Calculated properties

DFT-r2SCAN predicts that Mg1 Pb2 Sn1 Te4 (R3m, No. 160) (-2% isotropic strain within the (11-20) plane) has a lowest optical phonon at the zone centre (negative if imaginary) of 28.56 cm⁻¹. DFT-r2SCAN predicts that Au1 Ba2 In3 (Cm, No. 8) (+1.5% isotropic strain within the (001) plane) has a lowest optical phonon at the zone centre (negative if imaginary) of 27.90 cm⁻¹. DFT-r2SCAN gives iron chromium sulfide (C2/m, No. 12) (-2.4% isotropic strain within the (001) plane) a lowest optical phonon at the zone centre (negative if imaginary) of 144.7 cm⁻¹. r²SCAN+D4 gives F3 H1 Li4 (Pm-3m, No. 221) (under +0.75% shear between [110] and [001]) a lowest optical phonon at the zone centre (negative if imaginary) of 247.6 cm⁻¹, a mean electronic relative permittivity of 2.228 and a long-wavelength refractive index (mean over directions) of 1.493. HSE03 predicts that ordered Mg0.25Cd0.5Zn0.25Te (R3m, No. 160) has a lowest optical phonon at the zone centre (negative if imaginary) of 25.99 cm⁻¹. r²SCAN+D3(BJ) predicts that ordered Zr1.5Ti1.5Te2 (Amm2, No. 38) has a lowest optical phonon at the zone centre (negative if imaginary) of 64.54 cm⁻¹. DFT-PBEsol gives Hf2SiC (P63/mmc) a lowest optical phonon at the zone centre (negative if imaginary) of 65.01 cm⁻¹. r²SCAN+D3(BJ)-ATM gives B1 Ba1 F1 Mg1 O3 (P-6, No. 174) a lowest optical phonon at the zone centre (negative if imaginary) of 137.6 cm⁻¹, a mean electronic relative permittivity of 2.713, a long-wavelength refractive index (mean over directions) of 1.647 and a birefringence (extraordinary less ordinary index) of -0.025.